{"formula": "LaNiAuSn2", "sg": "Cmme", "xc": "SG4", "D(E) averaged from about 0.4 eV below to about 0.4 eV above EF [states/eV per atom]": 0.434}